Simulation summary

r2SCAN run on La2AgIn2 (C2/m) finished: CIE 1976 lightness = 78, a* coordinate in CIELAB color space = -3, yellowness (b*) = 7, C*_ab = 8
r2SCAN run on CaY3Au4 (R-3m) finished: CIE 1976 lightness = 70, a* coordinate in CIELAB color space = 10, yellowness (b*) = 14, C*_ab = 17
r2SCAN run on Mo2Al8Si (C2/m) finished: CIE 1976 lightness = 77, a* coordinate in CIELAB color space = -1, yellowness (b*) = -2, C*_ab = 2
r2SCAN+rVV10 run on IrIn3F (Cmmm) finished: CIE 1976 lightness = 48, a* coordinate in CIELAB color space = 3, yellowness (b*) = -17, C*_ab = 17
r2SCAN run on BaPt4In (F-43m) finished: CIE 1976 lightness = 81, a* coordinate in CIELAB color space = -1, yellowness (b*) = 1, C*_ab = 1
r2SCAN run on CaNi2Cu3 (P6/mmm) finished: CIE 1976 lightness = 77, a* coordinate in CIELAB color space = 6, yellowness (b*) = -6, C*_ab = 8
r2SCAN run on ordered Zn7Ga0.5Al0.5 (P4/mmm) finished: CIE 1976 lightness = 95, a* coordinate in CIELAB color space = 3, yellowness (b*) = 11, C*_ab = 11
r2SCAN run on ScRhZn (P-62m) finished: CIE 1976 lightness = 74, a* coordinate in CIELAB color space = 0.00, yellowness (b*) = -7, C*_ab = 7
r2SCAN run on Zr8C3Sb2N3 (P-3m1) finished: CIE 1976 lightness = 80, a* coordinate in CIELAB color space = -2, yellowness (b*) = 12, C*_ab = 13
r2SCAN run on CaNiAgGe2 (I-4m2) finished: CIE 1976 lightness = 68, a* coordinate in CIELAB color space = 2, yellowness (b*) = -10, C*_ab = 11
r2SCAN run on Sr2AgAu2 (Immm) finished: CIE 1976 lightness = 81, a* coordinate in CIELAB color space = 0.00, yellowness (b*) = 8, C*_ab = 8
r2SCAN run on LaPd2Au (Pmma) finished: CIE 1976 lightness = 76, a* coordinate in CIELAB color space = 2, yellowness (b*) = 4, C*_ab = 4
r2SCAN run on TmCr2Si2 (I4/mmm) finished: CIE 1976 lightness = 77, a* coordinate in CIELAB color space = 3, yellowness (b*) = 10, C*_ab = 10
r2SCAN run on Ti2Fe2Rh2InGa (P-4m2) finished: CIE 1976 lightness = 76, a* coordinate in CIELAB color space = -2, yellowness (b*) = -4, C*_ab = 4
r2SCAN run on MgNi2Al9 (I41/amd) finished: CIE 1976 lightness = 88, a* coordinate in CIELAB color space = -1, yellowness (b*) = 3, C*_ab = 3
r2SCAN run on Ca3AgO4 (Pm-3m) finished: CIE 1976 lightness = 19, a* coordinate in CIELAB color space = 38, yellowness (b*) = -5, C*_ab = 38